formula & symmetry & method & energy of formation [eV per atom] \\
\hline
trigonal BiNb$_{15}$Sb$_{10}$Ta$_3$Te$_{31}$ & #156 & r2SCAN+rVV10 & -0.5 \\
rhombohedral AlCoO$_3$ & #161 & r2SCAN0 & -2.4 \\